Simulation summary

lanthanum indium oxide in P2_1/m, neutral La vacancy, 30-site supercell, all Δμ = 0 relative to the elemental phases by DFT-PBEsol => defect formation energy 13.53 eV
GaLuB2O6 in R-3 by DFT-HSE06 => heat of formation -2.72 eV atom⁻¹
AlGa5As2Sb4 in Pmm2, Sn at the Sb position (site 4 of 4), 1-in-8 replacement by DFT-HSE06 (remark: doubtful: it includes the strain energy of another functional's geometry) => energy of substitution 1.10 eV
In3Al5PAs7 in Cm by DFT-r2SCAN => a 7.110 Å, b lattice parameter 4.104 Å, cell parameter along the c axis 27.05 Å
(101)-oriented CuCo2Ti2 surface in P4/mbm, thickness t = 10.5 Å by HISS (remark: doubtful: it includes the strain energy of another functional's geometry) => γ_surf 2.53 J m⁻²
Au2Nb in P6/mmm, W at the Nb position, 1-in-9 replacement by r2SCAN+rVV10 => DOS within ~0.4 eV of EF 0.395 states/eV per atom
AuPt2Te3 in P-3m1 by DFT-r2SCAN => average volume per atom 23.7 Å^3/atom
FeSr4SbO8 in Cmmm by r2SCAN+rVV10 (remark: not the ground state) => maximum local spin moment 4.026 μ_B
hexagonal close-packed nickel by DFT-r2SCAN => a 2.448 Å, cell parameter along the c axis 4.070 Å, ρ 9.225 g/cm³, average nearest-neighbor distance ⟨dNN⟩ 2.448 Å, avg. distance from Ni to its 12 NNs 2.463 Å; vs lab value: a = 2.495, c = 4.048 Å (hcp, 298 K); Ni (cubic, Fm-3m): density = 8.9 g/cm³ (293 K)
Mg2Ni3As in P63/mmc by DFT-HSE06 (remark: doubtful: it includes the strain energy of another functional's geometry) => heat of formation -0.41 eV atom⁻¹
V2Ti2GeSi in P4mm, Ta at the vanadium position, 1-in-8 replacement by DFT-PBEsol => energy of substitution 0.44 eV
barium cuprate in P4/mmm, Se at the O position, 1-in-16 replacement by DFT-PBEsol => DOS within ~0.4 eV of EF 0.295 states/eV per atom